Calculated properties

crystal & symmetry & case & functional & remark & result \\
\hline
Ru(0001) with a quarter monolayer of atomic oxygen adsorbed at hcp hollows in a (2×2) arrangement & - & Si atom (bonded to 4 O) of intact adsorbed Si(OEt)4, coverage 0.99 per nm² & PBEsol ΔSCF on r2SCAN+rVV10 geometries & not checked against measurements; the hole is probably overscreened in this small cell & core-level Si 2p3/2 binding-energy shift (relative to Si bonded to 4 O in gaseous Si(OEt)4, after adding the adsorbate-free surface's work function) 0.56 eV \\
RhSi & No. 62 & O trapped at a vacancy of Rh & r2SCAN+rVV10 on rescaled r2SCAN geometries & not checked against measurements & log₁₀(N_vac/N_host) for a trapped O fraction of 0.5 at T = 100 °C -40.4; log₁₀(N_vac/N_host) for a trapped O fraction of 0.5 at T = 400 °C -22.5; log₁₀(N_vac/N_host) for a trapped O fraction of 0.5 at T = 800 °C -14.1 \\
monoclinic HfO₂ & No. 14 & substitutional Au impurity at the Hf site (Au_Hf), net spin 1 μB at charge 0 and 0 μB at charge -1 & HSE06 & one charge is never the lowest (negative U); from an extrapolated curve; such values missed their lab check & reorganization energy in charge state 0, from the optimized geometry of charge state -1 1.23 eV; Huang–Rhys factor in charge state 0, starting from the geometry of charge state -1 38 \\
β-Si₃N₄ & No. 176 & Au at an interstitial site (Auᵢ), charge -2, spin 1/2, about Cs symmetry, nucleus: Si with 4 N at 1.69 to 1.75 Å, 3.17 Å from the atom with the most spin, mean of 2 alike & HSE06 & this charge is never the stable one; the isotropic part lacks core polarization & ²⁹Si principal hyperfine coupling constant (smallest in magnitude) -52.5 MHz; middle principal silicon-29 HFC value by magnitude -52.7 MHz; silicon-29 hyperfine interaction along the principal axis of strongest coupling -61.3 MHz \\
low quartz (SiO₂) & - & C-Ga pair (C_O–Ga_Si), charge 0, spin 1/2, about C1 symmetry, nucleus: O with 1 C at 1.38 Å and 1 Si at 1.64 Å, 1.38 Å from the atom with the most spin & DD-PBE0 on HSE06 geometries & - & Fermi contact hyperfine coupling a_iso of ¹⁷O -19.7 MHz; uniaxial hyperfine constant b of the oxygen-17 nucleus (A∥ = a + 2b) -21.2 MHz; ¹⁷O quadrupole coupling constant -10.2 MHz; site spin magnetisation (Voronoi-cell integration) 0.113 electrons \\
Si & No. 227 & ordered alloy with Ti on 1 of 16 Si sites, neutral Si15Ti cell of symmetry F-43m, in shear on (111) along [11-2], other stresses relaxed & r²SCAN & - & length of the most stretched Si–Si bond at 17.5% shear strain 2.411 Å; length of the most stretched Si–Si bond at 19.2% shear strain 2.419 Å; length of the most stretched Si–Si bond at 20.1% shear strain 2.423 Å; length of the most stretched Si–Si bond at 20.6% shear strain 2.425 Å \\
amorphous In₂O₃ with one added Zn atom & - & charge +2, Fermi level at mid-gap, mean over cells' lowest sites & r²SCAN & not checked against measurements; a learned potential made the glass & solution energy relative to bulk Zn -2.86 eV; E_sol (ref. free Zn atom) -4.33 eV \\
B at the Ir(111)/TaN(0001) coincidence interface with Ta-terminated WC-type TaN & - & one solute atom per 1.02 nm², matched at 16:13 surface cells, rotated by 13.9°, TaN strained by 2.7% and 2.7% & RPBE & the same calculation in r2SCAN missed its lab check; an idealized interface, with no sites tried inside the TaN; the conductor would break within itself first & Rice-Wang change in cleavage work per impurity atom (negative when embrittling), impurity left on the TaN side of the cleaved interface -0.17 eV \\
W(110) surface reaction step WCl₆(s) + SiH₃(s) → WCl₅(s) + SiH₃Cl(s), with (s) denoting an adsorbed surface species & - & - & harmonic transition-state theory on optB88-vdW//rev-vdW-DF2 & the same calculation in rev-vdW-DF2 missed its lab check on barriers; close to its periodic image, so may depend on the cell's size; only an estimate, as no saddle converged; further bonds break past the saddle & log₁₀(k1/s⁻¹), forward step, per site with θ = 1 for each adsorbed reactant, T = 200 °C 8.3; log₁₀(k1/s⁻¹), forward step, per site with θ = 1 for each adsorbed reactant, T = 300 °C 9.1; log₁₀(k1/s⁻¹), forward step, per site with θ = 1 for each adsorbed reactant, T = 400 °C 9.7; 300 °C reverse rate constant per site at unit coverages, log10(k/s⁻¹) -16.0 \\
bare Mo(110) slab & - & reaction Hf(NMe2)4 → Hf(NMe2)3* + NMe2* (Hf(NMe2)4 = tetrakis(dimethylamido)hafnium) at a full inhibitor layer of acetylacetone (enol) (bound by Hacac → C5H7O2* + ½ H2; 3.3 per nm²), less one molecule per cell,, 1.54 nm² cell & r2SCAN+rVV10 & an unconfirmed saddle & reacting Hf–N bond distance at the saddle point 2.75 Å; reacting Hf–Mo bond distance at the saddle point 4.19 Å; reacting N–Mo bond distance at the saddle point 2.57 Å \\
amorphous InGaZnO4 of low density (5.53 g/cm³) & - & O atom (neighbours Ga at 1.80 Å (which has 4 O), In at 2.09 Å (5 O), In at 2.23 Å (6 O); 2.73 Å from the defect) at an O vacancy holding two H (charge 0; as two H on metals; the missing O was bonded to 2 In and 1 Zn; nearest metals In at 2.0 Å, Zn at 2.1 Å, In at 2.1 Å, Zn at 3.6 Å and Zn at 3.6 Å) & r²SCAN & such values missed their lab check; a learned potential made the glass & ¹⁷O QCC (C_Q) 4.09 MHz; ηQ 0.69 \\
NiSi2 & Fm-3m & Cu on Si's site & PBEsol + defect scattering theory & not checked against measurements; the real crystal may never be dilute in its defects & dρ_0/dc (c → 0) 7.15 μΩ cm per at.% \\
In-Ga-O in the amorphous phase (In:Ga at. ratio 3:1) & - & O atom (bonded to 3 In and 1 Ga at 1.87 to 2.21 Å), defect-free, quenched sample 4 & r²SCAN & such values missed their lab check; a learned potential made the glass; the sign means little, as η is near 1 & ¹⁷O QCC (C_Q) -2.68 MHz; ηQ 0.98 \\
reaction Al(N(CH3)2)(EtCp)* → Al(EtCp)* + N(CH3)2* on Al/Ir-terminated IrAl(110) & - & - & RPBE//rev-vdW-DF2 & this method puts whole depositions too far uphill & energy change of the surface reaction, each species adsorbed on its own 0.01 eV \\
a-TiO₂ (4.1 OH/nm²) & - & (ethylcyclopentadienyl)(pyrrolyl)ruthenium adsorbed, 1.46 nm² cell, gas at 10 Pa & transition-state theory on ωB97M-V//r2SCAN+rVV10 & not checked against measurements; one patch of a glass that a learned potential made & log10(θ) at adsorption-desorption equilibrium for the intact molecule, 250 °C, reactions ignored 0.0 \\
GaN(101̄0) with each surface Ga terminated by one F and each surface N by one H & - & etch step *NH + HCl(g) → Cl (on 1 Ga) + *NH-H (HCl splitting its H-Cl bond), 0.99 nm² cell & r2SCAN+rVV10 & charges from the smooth valence density & net charge of the gas-derived atoms at the transition state from Bader analysis -0.09 e; q_Bader summed over the atoms from the gas (adsorbed product state) -0.09 e \\